formula; symmetry; method; result
rhombohedral Na₄MnSn₃S₈; R-3m; r2SCAN; centroid of the occupied S 3p PDOS (E_F = 0) -3.64 eV
LaFeP2; P4/nmm; r2SCAN; centroid of the occupied P 3p PDOS (E_F = 0) -3.65 eV
Y2Mn4Ga3C3; C2; r2SCAN; "centroid of the occupied Ga 4p PDOS (E_F = 0) -3.42 eV; occupation n_2p per C atom 3.4; centroid of the occupied C 2p PDOS (E_F = 0) -4.04 eV"
orthorhombic U₃Ni₄P₄; Immm; r2SCAN; centroid of the occupied P 3p PDOS (E_F = 0) -4.60 eV
rhombohedral Cr₄SnSe₈; R-3m; r2SCAN; centroid of the occupied Se 4p PDOS (E_F = 0) -2.76 eV
rhombohedral SnTe₂; R-3m; r2SCAN+rVV10; centroid of the occupied Te 5p PDOS (E_F = 0) -2.43 eV
monoclinic Ta₂PdSe₂S₄; C2/m; r2SCAN+rVV10; centroid of the occupied S 3p PDOS (E_F = 0) -3.70 eV
SrGaBi; Pnma; r2SCAN+rVV10; centroid of the occupied Bi 6p PDOS (E_F = 0) -2.04 eV